Simulation summary

At the harmonic transition-state theory on RPBE//rev-vdW-DF2 level, splitting of chemisorbed CO2 into adsorbed CO and an oxygen adatom on Si-terminated WSi2(112) with the tetragonal structure shows a log10 of the forward rate constant in s⁻¹ (200 °C) of 7.6, a log10 of the forward rate constant in s⁻¹ (300 °C) of 8.8, a log10 of the forward rate constant in s⁻¹ (400 °C) of 9.6 and a log10 of the reaction probability per collision from the gas (300 °C) of -5.9.

According to ωB97M-V//ωB97X-D3(BJ), the gas-phase dissociative ionization e⁻ + SiPhCl2 → SiPhCl⁺ + Cl + 2 e⁻ (remark: not checked against measurements) has a thermochemical threshold energy at 0 K of 11.39 eV.

According to HSE06 on r²SCAN geometries, an In atom (bonded to 5 O; 2.95 Å from the defect) at interstitial H (charge -1; as H on metal; nearest metals Ga at 1.6 Å, Zn at 1.9 Å, Zn at 2.3 Å, In at 3.0 Å and Zn at 3.2 Å) in amorphous In-Ga-Zn-O (In:Ga:Zn = 1:1:2) (remark: such values missed their lab check, which had only other elements; a learned potential made the glass; usually not the lowest form at this charge; includes a lasting rearrangement of the glass) has a quadrupole coupling C_Q of ¹¹⁵In of -137 MHz.

According to r²SCAN + SOC, PtTe [R-3m] (r2SCAN-relaxed structure) (remark: without dispersion, so weakly bound layers or chains may lie too far apart) has a product ρλ of resistivity and mean free path (constant mean free path, along a) of 10.7 ×10⁻¹⁶ Ω m², a product ρλ of resistivity and mean free path (constant mean free path, along c) of 21.9 ×10⁻¹⁶ Ω m² and a product ρλ of resistivity and mean free path (constant mean free path, from the conductivity's mean over directions) of 12.9 ×10⁻¹⁶ Ω m².

At the PBE0-D3(BJ) level, the gas-phase reaction Ge(NEt2)4 + NH3 → Ge(NH2)(NEt2)3 + HNEt2 (remark: not checked against measurements; the barrier from the reactants' complex may be much higher) shows an activation enthalpy at 298 K (one step, from separated reactants) of 134.6 kJ/mol and an activation entropy at 298 K and 1 bar (one step, from separated reactants) of -174 J/(mol K).

According to ωB97M-V//PBE0-D3(BJ), the gas-phase reaction AlHMe2 + HF → AlHMeF + CH4 has a reaction enthalpy at 298 K of -191.8 kJ/mol, a Gibbs energy of reaction at 298 K and 1 bar of -190 kJ/mol, a Gibbs energy of reaction at 500 K and 1 bar of -189 kJ/mol and a Gibbs energy of reaction at 700 K and 1 bar of -187 kJ/mol.

According to r²SCAN on r²SCAN+rVV10 geometries, a substrate-free Hf0.5Zr0.5O2 film 6 cation layers thick, cut parallel to the (110) plane of the tetragonal P42/nmc crystal (hkl for a 3.6 × 3.6 × 5.2 Å cell, Hf/Zr planes alternating, 2 × (O → 2 F) per face per 26 Å²) (remark: not checked against measurements) has an energy of the crystal that it was cut from relative to the bulk monoclinic (P21/c) phase of 114.1 meV per cation.

According to HSE06 on r²SCAN geometries, an O atom (bonded to 2 In and 1 Zn; 3.18 Å from the defect) at an O vacancy (charge 0; the missing O was bonded to 1 In, 1 Ga and 1 Zn; nearest metals In at 1.8 Å, Zn at 1.9 Å, Ga at 2.3 Å, In at 2.9 Å and In at 3.5 Å) in amorphous-phase InGaZnO4 (remark: such values missed their lab check; a learned potential made the glass) has a quadrupole coupling C_Q of ¹⁷O of 4.94 MHz.

According to rev-vdW-DF2, the SiBr4/RuAl(110) adsorption system with a bare substrate (coverage 1.00 per nm², reacted: split into SiBr (on Ru), 2 × Br (on Al and Ru) and Br (on Ru), 3 Br-Si bonds opened) (remark: the same calculation in r2SCAN+rVV10 missed its lab check; other products may be lower) has a reactive adsorption energy from the gas (negative if exothermic) of -4.83 eV.

At the r²SCAN+rVV10 with HSE06 band edges level, a N interstitial in rhombohedral molybdenum disulphide (remark: a lower state may be missing; a charge may not be stable) shows a highest stable charge of 1 e.

According to r²SCAN+rVV10, monoclinic ZrO2, space group P21/c, doped with gadolinium (6.25% of cation sites) and containing 1.56% compensating oxygen vacancies (on a (001) polar-phase template at 0% epitaxial strain, in its own energetically favored orientation, one Zr30Gd2O63 quasirandom configuration) has an effective coordination number of Gd of 6.8, a mean bond length of Gd of 2.294 Å, an effective coordination number of Zr of 6.6, a mean bond length of Zr of 2.137 Å, an effective coordination number of O of 3.4 and a mean bond length of O of 2.143 Å.

At the r2SCAN meta-GGA level, interfacial Mg in the Al(111)/Ti-TiN(111) coincidence interface (Ti-terminated TiN) (1 solute per 0.90 nm², 13:12 surface unit cell match, twist angle 16.1°, TiN strain -1.7% and -1.7%) (remark: this method missed its lab check; an idealized interface, with no sites tried inside the TiN; the fracture surfaces are metastable; the conductor would break within itself first) shows a Rice-Wang change in the work of separation per solute atom (negative if embrittling) (solute on the Al fracture surface) of -0.77 eV and a change in the work of separation per area (solute on the Al fracture surface) of -0.14 J/m².

According to r2SCAN meta-GGA, a C interstitial in Al2Ca [Fd-3m] (remark: not checked against measurements) has a formation energy relative to that of C's most stable site (extreme Al-rich limit, where a native defect costs no energy) of 0.00 eV, a formation energy relative to that of C's most stable site (extreme Ca-rich limit, where a native defect costs no energy) of 0.00 eV and a formation energy relative to that of C's most stable site (chemical potentials midway between their two extremes) of 0.00 eV.

According to RPBE on r²SCAN geometries, Ta on Ti's site at the top of the slip by 1/2[1-10] on (110) in TiN [Fm-3m] (remark: not checked against measurements) has a segregation energy (on the site nearest the fault plane, negative if bound) of -0.101 eV.

According to PBEsol at r²SCAN's lattice, a substitutional N impurity at the C site complexed with a substitutional O impurity at the C site in 4H-silicon carbide [P63mc] (4H polytype, charge +1, C1 symmetry, atom: the defect's N, with 3 Si as neighbours) has a single-atom (Einstein) wavenumber (stiffest axis, with all other atoms held) of 679 cm-1.

At the transition-state theory on HSE06-D3(BJ)//r²SCAN+rVV10 level, MoCl5 adsorbed on a full inhibitor layer of butanethiol (bound by BuSH + OH* → C4H9S* + H2O; 4.1 per nm²), less one molecule per cell, on amorphous MoO3 slab with a surface OH density of 4.1 per nm², modeling the native oxide on molybdenum (supercell area 1.46 nm², p_gas = 10 Pa) (remark: not checked against measurements; one patch of a glass that a learned potential made; with estimated vibrations) shows a log10 of the equilibrium fractional coverage by the intact molecule, ignoring reactions (400 °C) of -5.9.

At the HSE06 hybrid DFT level, an N dangling bond (backed by two Si) near the interface of Si3N4 on the polar faces of Al0.25Ga0.75N (3.3 Å into the amorphous Si3N4 from interface 2, the N face, (000-1), of Al0.25Ga0.75N against Si3N4, total charge 0, reaction: N• + H2 → N-H + H) (remark: one path at one site in one model; the released atom ends up bonded, not free; an end point may not be fully relaxed; the path dips below its end; the reactants have a lower arrangement; not checked against measurements) shows a reaction energy (final less initial state) of -1.52 eV.

According to LAK + Boltzmann transport, F adatom on CsCl-type RhAl(110), one per surface cell (slab supercell with a 100 Å² surface area per side) (remark: the same calculation in r2SCAN missed its lab check on pure metals; a wider cell would probably scatter more) has a diffuseness 1 - p of electron scattering (share of drift momentum lost, 0 if specular) of 0.169, an added resistivity times thickness per surface of a thick film (averaged over current directions) of 4.96 μΩ cm nm, an added resistivity times thickness per surface of a thick film (current along [001]) of 4.06 μΩ cm nm, an added resistivity times thickness per surface of a thick film (current along [1-10]) of 6.07 μΩ cm nm, a diffuse-scattering cross-section per defect of 7.0 Å² and a rise in resistivity times thickness over the clean surface's, scaled to one defect per nm² of 2.05 μΩ cm nm.

At the LDA on r²SCAN+rVV10 geometries level, wurtzite Al0.870B0.130N, 180° domain wall, (10-10) wall plane (zigzag inversion domain boundary (IDB*), single random configuration of 216 sites) (remark: not checked against measurements) shows a wall energy of 259 mJ/m² and a mean barrier for the wall to move one step, held flat of 491 mJ/m².

According to scalar-relativistic Hartree-Fock, the Na + Tl system (two neutral atoms in free space) (lowest-lying state found, measured from the free-atom dissociation limit) (remark: not checked against measurements; lacks spin-orbit coupling, which matters here) has an interaction energy (0.9 Å apart) of 183.6 eV, an interaction energy (1 Å apart) of 119.8 eV, an interaction energy (1.1 Å apart) of 78.36 eV, an interaction energy (1.2 Å apart) of 51.38 eV, an interaction energy (1.3 Å apart) of 34.27 eV and an interaction energy (1.4 Å apart) of 23.31 eV.

According to r²SCAN+rVV10, a substitutional B impurity at the S site in ordered GeSe0.75S0.25 [P-1] (chemically ordered alloy) has a unpaired electrons (charge +1) of 0.0, a unpaired electrons (charge -1) of 0.0, a unpaired electrons (charge -2) of 1, a unpaired electrons (charge -3) of 0.0 and a local moment on the B atom (charge -2, in its PAW sphere) of 0.12 μB.

According to HSE06 on r²SCAN geometries, an In atom (neighbours O at 2.06, 2.08, 2.14, 2.19 and 2.20 Å; nearest metal In at 3.19 Å; 2.48 Å from the defect) at interstitial H (charge 0; as H on metal; nearest metals Zn at 1.7 Å, In at 2.1 Å, In at 2.5 Å, Zn at 2.9 Å and Zn at 3.0 Å) in amorphous oxide of In and Zn in the atomic ratio 1:2 (remark: a learned potential made the glass; the structure isn't a minimum in HSE06; this form is never the stable one in HSE06) has a net s spin on the atom (in its PAW sphere) of -0.003 electrons, a net p spin on the atom (in its PAW sphere) of -0.003 electrons and a net d spin on the atom (in its PAW sphere) of 0.001 electrons.

At the transition-state theory on rev-vdW-DF2//r²SCAN+rVV10 level, the reaction [C2H5O]* + Ru(dmbd)(CO)3 → [C2H5O]Ru(dmbd)(CO)2* + CO (Ru(dmbd)(CO)3 = tricarbonyl(2,3-dimethylbutadiene)ruthenium) at a full inhibitor layer of ethanol (bound by EtOH → C2H5O* + ½ H2; 5.7 per nm²) on pristine Ru(0001) (supercell area 1.57 nm², p_gas = 10 Pa) (remark: not checked against measurements; a spectator ligand has slipped on or left its metal; an unconfirmed saddle; with estimated vibrations) shows a log10 of the rate constant of the reaction from the adsorbed state in s⁻¹ (250 °C) of -10.7.

According to LAK ΔSCF on r²SCAN geometries, the nearest metal to an H on metal at an O vacancy holding one H (charge -1; with two electrons trapped on metals) in amorphous In-Ga-Zn-O (In:Ga:Zn = 2:1:1) (remark: not checked against measurements; a learned potential made the glass; most sites may ionize in a larger cell; some sites aren't minima in HSE06; some sites include a lasting rearrangement of the glass; most sites are probably less stable than at charge +1) has a scatter (1σ) of the core-level Ga 2p binding-energy shift (over 6 sites where that is Ga) of 0.33 eV.

According to transition-state theory on r²SCAN+rVV10, the reaction O-H* + ZrCp(NMe2)3 → O-Zr(C5H5)(NMe2)2* + HNMe2 (with further changes of bonds; ZrCp(NMe2)3 = (cyclopentadienyl)tris(dimethylamido)zirconium) on amorphous SiO2 with 4.1 OH per 100 Å² of surface (supercell area 1.45 nm², p_gas = 10 Pa) (remark: this method missed its lab check on sticking probabilities; an upper limit; no saddle was found; one patch of a glass that a learned potential made; the slab has a lower form) has a log10 of the reaction probability per collision (250 °C) of 0.0.

According to HSE06 on r²SCAN geometries, a Zn atom (bonded to 5 O at 1.98 to 2.30 Å) in amorphous In-Ga-Zn oxide (In:Ga:Zn = 5:1:3) (defect-free, quenched sample 1) (remark: such values missed their lab check; a learned potential made the glass) has a quadrupole coupling C_Q of ⁶⁷Zn of 18.4 MHz.

At the r2SCAN meta-GGA level, an O atom (bonded to 3 In and 1 Ga; 3.26 Å from the defect) at interstitial H (charge +1; as a hydroxyl; nearest metals In at 2.6 Å, In at 2.6 Å, Ga at 2.8 Å, In at 2.8 Å and In at 3.2 Å) in amorphous oxide of In and Ga in the atomic ratio 3:1 (remark: not checked against measurements; a learned potential made the glass; includes a lasting rearrangement of the glass; without the cell's charged background, about 0.2 eV higher per unit of positive charge; with the core hole its sign may differ) shows an initial-state O 1s binding-energy shift (relative to its element's mean in the defect-free film) of -0.11 eV and an initial-state O 1s binding-energy shift (relative to the same atom without the defect) of -0.16 eV.

According to RPBE, the Σ29 (520)[001] symmetric tilt grain boundary in bcc Ta (remark: not checked against measurements; the work of separation may be too high; may not be converged) has a work of separation of 3.28 J/m².

According to LAK on r²SCAN geometries, Si3Ge (P-4m2) with a substitutional Al concentration of 2.5×10²⁰/cm³ (2.08% of Ge lattice sites) (chemically ordered alloy, periodic neutral impurities, r2SCAN lattice of the undoped host, spin-orbit coupling neglected) (remark: the same calculation in HSE06 missed its lab check) has an optical effective mass along c (undoped host with as many holes in rigid bands) of 0.330 m_e and an optical effective mass perpendicular to c (undoped host with as many holes in rigid bands) of 0.332 m_e.

According to HSE06-D3(BJ)//r²SCAN+rVV10, the etch step (*Si)2(*SiH)Si(NH2) + HF(g) + H2O(g) → (*Si)(*SiH)SiF(NH2) + *SiH + H2O(g) (HF breaking the Si-Si back bond, with H2O as the proton's relay) on dimerized Si(100)-(2×1) with one NH2 at the same end of every dimer in the row and one H at the opposite end (1.18 nm² supercell) (remark: its k-points omit Γ, so the gap may be too wide) has a calculated gap of the thin slab with its surface states (before the step) of 1.96 eV, a highest occupied level of the slab (before the step, relative to vacuum) of -4.82 eV, a lowest unoccupied level of the slab (before the step, relative to vacuum) of -2.86 eV, a calculated gap of the thin slab with its surface states (at the transition state) of 2.02 eV, a calculated gap of the thin slab with its surface states (after the step, with any gaseous product gone) of 2.10 eV and a highest occupied level of the slab (after the step, with any gaseous product gone, relative to vacuum) of -4.91 eV.

At the PBEsol ΔSCF on r²SCAN+rVV10 geometries level, a C atom (bonded to H, O and C, and to O of the surface) of intact adsorbed butanal on a-HfO2 functionalized with OH at 6.7 groups/nm² (0.84 nm⁻² coverage) (remark: its lab check passed, but had no case like this; one small patch, and a learned potential made the glass; a bond of the surface opens) shows a core-level C 1s binding energy (from the vacuum level of the adsorbate-free surface, calibrated to one measured line) of 292.24 eV.

According to DFT (PBEsol), orthorhombic (oIII, Pca2_1) HfO2 with 3.12% of its oxygen sites left vacant without charge compensation (film orientation: (001), biaxial strain: +2%, cell: Hf32O62) (remark: not checked against measurements) has a mean static permittivity (at fixed strain) of 24.8, a static permittivity normal to the film (at fixed strain) of 24.1, a mean optical permittivity of 5.56, a static permittivity along the long axis a (at fixed strain) of 22.0, a static permittivity along b (at fixed strain) of 28.3 and a static permittivity along the polar axis c (at fixed strain) of 24.1.